We ran r2SCAN+rVV10 on Ba5OS4 (I4) and found that its ΔE(VB1–VB2) is 0.00 eV.